Calculated properties

With PBEsol ΔSCF on r2SCAN+rVV10 geometries, we obtain for a surface Co atom (bonded to 9 Co, and to C of the adsorbate; 0.2 Å above the adsorbate-free surface's top heavy atom; one of 2 alike) beside intact adsorbed Mo(CO)6 on clean Co(0001) (adsorption density 1.19 nm⁻²) (remark: its lab check passed, but had no case like this; its calibration, in a metal, may not carry over; at best metastable, as a reacted form is lower; about the mean of a spin-split line) a Co 2p3/2 BE (vs. EF, one-point calibration to experiment) of 778.23 eV.